chalcopyrite MgSiN2 [I-42d], -1.2% biaxial strain in the (001) plane by LAK => average volume per atom 10.5 A^3/atom
Sn₄Ga₃AlO₁₄ [P1] by SevenNet-0 (machine-learned potential) (remark: without LO-TO splitting) => maximum zone-center phonon frequency (no LO-TO splitting) 793 cm^-1
Co₃Ti [I4/mmm] by TM => calculated E_gap 0.00 eV
AlZr₃C [Pm3̄m], +0.5% biaxial strain in the (001) plane by PBEsol => N(E) within ~0.2 eV of EF 0.446 states/eV per atom, strain energy Es 0.754 meV atom⁻¹, half-trace of the in-plane stress tensor (compression negative) 1.637 GPa
Ni₂RhCr [F222], -2.4% biaxial strain in the (001) plane by LDA => N(E) within ~0.4 eV of EF 1.303 states/eV per atom, max. atomic spin moment ms 0.923 μ_B
FeCuBr₂I₂ [P1], +1% biaxial strain in the (001) plane by HSE06 => longest Cu bond length in the first coordination shell 2.610 Å, lattice strain Δd/d0 of the (001) planes -0.756 %
InAsS₃Se [P1], on the lattice of InPS3Se by HSE06 => calculated E_gap 2.61 eV
lanthanum indate [Pm3̄m] by mBJ => median optical excitation energy 7.115 eV
CdHg₃S₄ [Amm2] by HSE06 => calculated lowest direct band-gap energy E_dir 0.810 eV
NiCoCu₆ [P6̄m2] by LDA (remark: doubtful) => spin polarization P close to the Fermi level -29.45 %
selenium oxydifluoride [Pca2₁] by SevenNet-0+D3(BJ) (machine-learned potential) => E_form -1.40 eV atom⁻¹
PtGe₄ [P3₁21] by r2SCAN => average volume per atom 18.0 A^3/atom
InBPSb [P3m1] by PBEsol => shear modulus (VRH average) 47.39 GPa, Young's modulus (Voigt–Reuss–Hill average) 118.1 GPa, C11 145.2 GPa, C12 42.96 GPa, C13 29.90 GPa
C₄H₄GaI₃N₂ [P1̄], -1.6% biaxial strain in the (001) plane by HSE12s+SOC => calculated lowest direct band-gap energy E_dir 3.169 eV
AuIn2Bi [R3m], on the lattice of AgIn2Bi by mTASK => N(E) within ~0.2 eV of EF 0.340 states/eV per atom, mean Fermi velocity ⟨vF⟩ 10.66 10⁵ m/s
MnTa₂Se₄ [C2/m], spins parallel by v2-sregTM => magnetic moment per atom 0.66 μ_B/atom